Computed values

Task: estimate the HSE06//r2SCAN+rVV10 result for the reaction F(g) → F(surface) on clean p(2×2)-reconstructed Si(100) surface with asymmetric (buckled) dimers after uptake of 6.8 F atoms/nm² (lateral cell area of 1.18 nm²) (remark: r2SCAN+rVV10 missed its lab check on metals).
Answer: mean energy of reaction for building up this coverage from zero -5.55 eV

Q: What does rev-vdW-DF2//r2SCAN+rVV10 give for the reaction O(g) → O(surface) on initially bare Ru(10-10), after adsorbing 17.4 O per nm² (0.92 nm² cell) (remark: r2SCAN+rVV10 missed its lab check; a rebuilt layer, which a real surface needn't reach; r2SCAN+rVV10's magnetism here may be an artefact)?
A: The mean energy of reaction for building up this coverage from zero is -5.17 eV.

Task: estimate the HSE06//r2SCAN+rVV10 result for the reaction H(g) → H(surface) on H-adsorbed InP(110) (θ = 2.7 H/nm², initially adsorbate-free surface) (lateral cell area of 1.47 nm²) (remark: r2SCAN+rVV10 missed its lab check on metals).
Answer: mean energy of reaction for building up this coverage from zero -2.43 eV

Task: estimate the rev-vdW-DF2//r2SCAN+rVV10 result for the reaction Cl(g) → Cl(surface) on initially clean Cu(110) after adsorption of 16.7 Cl atoms per nm² (lateral cell area of 0.72 nm²) (remark: r2SCAN+rVV10 missed its lab check; a rebuilt layer, which a real surface needn't reach).
Answer: mean energy of reaction for building up this coverage from zero -2.90 eV